Computed values

* theta-phase CuAl2, (101)[010] symmetric tilt GB, Ge on Al site, one segregated atom for every 0.92 nm² of boundary: RPBE (remark: not checked against measurements; a lower structure of the clean boundary exists) Rice-Wang ΔW_sep per solute, most favorable free-surface site on either side of the fracture (< 0 embrittling) -0.55 eV
* bixbyite In2O3 (Ia-3), N on O's site next to Zn on In's site, charge +1, spin 1/2, on the In site with 6 O at a mean 2.19 Å, about C1 symmetry, nucleus: N with 1 O at 1.37 Å and 2 In at 2.27 to 2.29 Å, part of the defect and with the most spin: hybrid DFT (HSE06) integrated p spin density inside the atomic PAW sphere 0.450 electrons
* wurtzite GaN, pair made of a substitutional Fe impurity at the Ga site and an interstitial Be atom, charge +2, spin 5/2, about Cs symmetry, nucleus: Ga with 4 N at 1.93 to 1.95 Å, 3.2 Å from the atom with the most spin: PBEsol on HSE06 geometries (remark: the isotropic part lacks core polarization) A_iso(⁶⁹Ga) 10.5 MHz, b(⁶⁹Ga) (axial hf term, A∥ = a + 2b) 1.61 MHz
* amorphous In-Ga mixed oxide with a molar In-to-Ga ratio of 1:1, O atom (bonded to 1 In and 2 Ga at 1.83 to 2.20 Å), defect-free, melt-quenched sample 5: HSE06 on r2SCAN geometries (remark: such values missed their lab check; a learned potential made the glass) ¹⁷O quadrupole coupling constant (C_Q) 5.11 MHz